Simulation summary

Compound & Symmetry & Theory & Net moment [μB/atom] \\
\hline
orthorhombic Ca$_{2}$Sc$_{3}$Ge$_{2}$Si$_{3}$ & Cmcm & PBE & 0.0 \\
tetragonal Pb$_{5}$Bi$_{2}$O$_{8}$ & P4mm & r2SCAN+rVV10 & 0.0 \\
tetragonal RbPb$_{2}$F$_{5}$ & I4/mcm & r2SCAN+rVV10 & 0.0 \\
Li4TlRuO6 & C2 & r2SCAN & 0.0 \\